Calculations on Ni₄CaO₈ (R-3m) (-1% [0001] uniaxial strain) with r2SCAN meta-GGA yield a volume of 11.8 Å³ per atom.
Calculations on AgZnCaSi₂ (I-4m2) with PET-OMAD-S (machine-learned potential) yield a volume of 18.0 Å³ per atom.
With r2SCAN meta-GGA, we obtain for WMo2Al (P42/mmc) a volume of 15.2 Å³ per atom.
Calculations on AlGa₃SbP₃ (Pm) with GFN1-xTB (tight binding) yield a volume of 23.4 Å³ per atom.
With PET-OMat-S (machine-learned potential), we obtain for Pb2Ge2STe3 (R3m) (+3.6% biaxial strain in the (0001) plane) a volume of 30.8 Å³ per atom.
With optB86b-vdW, we obtain for AlGeTe₂ (R-3m) a volume of 25.7 Å³ per atom.
Calculations on C₅Bi₄ (R3c) with r2SCAN+D3(BJ) yield a volume of 18.5 Å³ per atom.
Calculations on MgZn2SSe2 (I-4m2) (+3% biaxial strain in the (100) plane) with DFT (PBEsol) yield a volume of 23.3 Å³ per atom.
Calculations on AgRhW₂ (I4/mmm) with r2SCAN meta-GGA yield a volume of 15.3 Å³ per atom.
Calculations on MoTi3C4 (I4/mmm) with DFT (PBEsol) yield a volume of 9.9 Å³ per atom.
With PET-OMat-S (machine-learned potential), we obtain for CdZn4SeTe4 (R3m) a volume of 29.6 Å³ per atom.
With DFT-LDA, we obtain for MgTaRh2 (Fm-3m) a volume of 14.7 Å³ per atom.